Computed values

Si0.5Ge0.5(100)-(2×1):Cl (1 Cl per dimer atom), reaction Cl* + Si2H6 → H* + SiH2(SiH3)Cl, 1.22 nm² slab cell, gas phase at 10 Pa
functional: transition-state theory on rev-vdW-DF2//r²SCAN+rVV10
remark: this method missed its lab check on sticking probabilities; a lower path may exist; a lower, reacted state exists; one random arrangement of the alloy
Arrhenius activation energy of the reaction from the adsorbed state (250 °C): 1.31 eV
log10 of the rate constant of the reaction from the adsorbed state in s⁻¹ (250 °C): -1.5
log10 of the reverse rate constant in s⁻¹ (250 °C): 0.6
log10 of the reaction probability per collision (250 °C): -15.1

clean ruthenium (0001) surface, reaction HfCp(NMe2)3 → C11H22HfN3* + H* (by C-H scission; HfCp(NMe2)3 = (cyclopentadienyl)tris(dimethylamido)hafnium) at a full inhibitor layer of 3-hexyne (bound by hexyne → C6H9* + ½ H2; 3.2 per nm²), less one molecule per cell,, 1.57 nm² slab cell, gas phase at 10 Pa
functional: transition-state theory on rev-vdW-DF2//r²SCAN+rVV10
remark: not checked against measurements; with estimated vibrations
Arrhenius activation energy of the reaction from the adsorbed state (250 °C): 0.93 eV
log10 of the rate constant of the reaction from the adsorbed state in s⁻¹ (250 °C): -0.6
log10 of the reverse rate constant in s⁻¹ (250 °C): 9.0
log10 of the reaction probability per collision (250 °C): -14.5

amorphous Si3N4 with 4.3 F and 4.3 NH per nm², reaction Mo(CO)6 → Mo(CO)5* + CO, 1.16 nm² cell, gas at 10 Pa
functional: transition-state theory on HSE06-D3(BJ)//r²SCAN+rVV10
remark: r2SCAN+rVV10 missed its lab check on sticking probabilities; its edge-sharing tetrahedra may be unusually reactive; one patch of a glass that a learned potential made; the slab has a lower form
Arrhenius activation energy of the reaction from the adsorbed state (250 °C): 1.30 eV
log10 of the rate constant of the reaction from the adsorbed state in s⁻¹ (250 °C): 0.6
log10 of the reverse rate constant in s⁻¹ (250 °C): 5.1
log10 of the reaction probability per collision (250 °C): -10.5

a-SiO2 (4.1 OH/nm²), reaction [CHO2]* + MoO2Cl2 → Cl* + [CHO2]MoO2Cl at a full inhibitor layer of HCOOH (bound by HCOOH + OH* → CHO2* + H2O; 4.1 per nm²), 1.45 nm² slab cell, gas phase at 10 Pa
functional: transition-state theory on r²SCAN+rVV10
remark: not checked against measurements; an unconfirmed saddle; one patch of a glass that a learned potential made; the slab has a lower form; with estimated vibrations
Arrhenius activation energy of the reaction from the adsorbed state (400 °C): 1.83 eV
log10 of the prefactor of the reaction from the adsorbed state in s⁻¹ (400 °C): 12.4
log10 of the rate constant of the reaction from the adsorbed state in s⁻¹ (400 °C): -1.3
log10 of the reverse rate constant in s⁻¹ (400 °C): 4.5
log10 of the reaction probability per collision (400 °C): -11.7